Computed values

Compound  Symmetry  Case  measured  Functional  Remark  Result
ψ-In₂Au₃  -  biaxially strained by -1% in the (0001) plane  -  r2SCAN meta-GGA  -  volume per atom 21.0 A^3/atom
BiSbSe₃  R3m  -  -  MACE-MPA-0+D3(BJ) (machine-learned potential)  -  elastic stiffness coefficient c44 18.85 GPa
CaSrSTe  R3m  uniaxially strained by +2% along [0001]  -  MACE-MPA-0 (machine-learned potential)  -  E_strained − E_unstrained 1.978 meV per atom; stress along the uniaxial loading direction (positive for tension) 1.063 GPa
Ir2Si  P63/mmc  at 5 GPa  Ir2Si (Pnma) at ambient pressure: density 17.066 g/cm³ (X-ray)  r2SCAN meta-GGA  -  lattice constant a 4.144 Å; c lattice constant 5.423 Å; density ρ 16.98 g/cc; average distance from each atom to its closest neighbor 2.499 Å; shortest Si nearest-neighbour distance 2.393 Å; longest Si–X distance (X = first-shell neighbor) 2.393 Å
GaAlSbBi  P3m1  biaxially strained by -1.5% in the (0001) plane  -  PET-OMat-S (machine-learned potential)  without LO-TO splitting  maximum zone-center phonon frequency (no LO-TO splitting) 299 1/cm
MnGeO₃ ilmenite  -  uniaxially strained by -3.6% along [0001], zero transverse strain  -  r2SCAN meta-GGA  doubtful  E_strained − E_unstrained 12.17 meV per atom
Nb₂TaAsO₁₀  Pm  P = 16 GPa  -  GLLB-SC  -  calculated minimum vertical band gap 2.739 eV
ordered Ge₁.₅Si₁.₅N₄  Pm  -  -  DFT (PBEsol)  -  lattice constant a 7.822 Å; unit cell dimension b 2.996 Å; c lattice constant 7.847 Å; density ρ 4.313 g/cc; average distance from each atom to its closest neighbor 1.770 Å; β (conventional cell) 119.9 degrees
HoMnB3C  Pbam  -  -  DFT (PBE)  -  lattice constant a 5.746 Å; unit cell dimension b 11.02 Å; c lattice constant 3.459 Å
YScN₂  I4₁/amd  -  -  DFT (PBEsol)  -  density ρ 5.254 g/cc; average distance from each atom to its closest neighbor 2.273 Å; lattice constant a 4.691 Å; c lattice constant 9.300 Å; mean distance d_avg of the 6 nearest atoms from the Y site 2.365 Å
ordered SnS₀.₅Te₀.₅  P4/mmm  P = 1 GPa  -  DFT (PBE)  -  minimum optical phonon frequency ω_min at the Γ point (imaginary modes negative) -112.9 1/cm
PtSnS₄  P3̄m1  biaxially strained by +0.75% in the (0001) plane  -  GW (G₀W₀@PBE)  -  calculated minimum vertical band gap 1.827 eV
Al₅GaN₆  P31m  biaxially strained by -2% in the (112̄0) plane  -  PBEsol+D3  -  calculated band gap 3.83 eV
Nb₃HfO₈  P4̄2m  -  -  optB88-vdW  -  near-Fermi-level density of states (DOS, window half-width ≈ 0.4 eV) 0.692 states/eV per atom
ZrTaC₂  P6̄m2  P = 6 GPa  -  LAK  -  near-Fermi-level density of states (DOS, window half-width ≈ 0.2 eV) 0.268 states/eV per atom; mean Fermi velocity ⟨vF⟩ 6.326 10⁵ m/s
Zr₂PbBaO₆  Pmm2  uniaxially strained by -1.5% along [001]  -  vdW-DF  -  volume per atom 15.5 A^3/atom
Ga₃InSc₂N₆  P31m  -  -  DFT (PBE)  -  me* 0.23 m₀
WSnO₅  Pm  +1.8% shear, axes [100] and [010]  -  DFT (PBE)  -  shear stress τ 0.954 GPa
TaZrSe₂Te₂  P2/m  -  -  DFT (PBEsol)  -  incompressibility 30 GPa
W₃NbS₃Se₅  Pm  biaxially strained by +3.6% in the (001) plane  -  r2SCAN+rVV10  -  near-Fermi-level density of states (DOS, window half-width ≈ 0.4 eV) 0.220 states/eV per atom
MgCdZn2O4  P1  -  -  DFT-LDA  -  volume per atom 13.1 A^3/atom
ordered In₀.₇₅Ga₀.₂₅Se  P3m1  -  -  PBE+D3  -  harmonic average of the effective mass of holes over crystal directions 0.126 m₀
ordered WS₁.₅Te₀.₅  Imm2  biaxially strained by +0.8% in the (010) plane  -  PBE+D3(BJ)  -  calculated minimum vertical band gap 0.660 eV
MnCu₃  Pmmm  biaxially strained by -3% in the (001) plane  -  DFT (PBEsol)  -  volume per atom 11.4 A^3/atom
AlFeSc₂O₆  P4/mmm  P = 12 GPa  -  DFT (PBE)  -  volume per atom 9.4 A^3/atom
TaBiSe₄  C2/c  -  -  r2SCAN meta-GGA  -  calculated band gap 0.66 eV
CsAsTe2  P4/mbm  -  -  PET-MAD-S 1.6 (machine-learned potential)  -  E_form -0.36 eV atom⁻¹
Ta3Co8Al  R3m  at 5 GPa  -  DFT (PBE)  -  volume per atom 12.3 A^3/atom
NiRuGe₂  Pmc2₁  -  -  r2SCAN meta-GGA  doubtful  near-Fermi-level density of states (DOS, window half-width ≈ 0.2 eV) 0.157 states/eV per atom
SnZrHfS₆  P3m1  biaxially strained by +2% in the (0001) plane  -  PBE+D3(BJ)  -  harmonic average of the effective mass of holes over crystal directions 0.650 m₀; E_strained − E_unstrained 8.058 meV per atom; average in-plane stress (tensile positive) 2.961 GPa
ordered Ga₀.₇₅Al₀.₂₅Sb  R3m  +1.12% shear, axes [0001] and [11̄00]  -  SevenNet-l3i5 (machine-learned potential)  -  E_strained − E_unstrained 0.178 meV per atom; shear stress τ 0.171 GPa
Pd₄Co₂Fe  R3̄m  -  -  PET-OMat-S (machine-learned potential)  -  incompressibility 162 GPa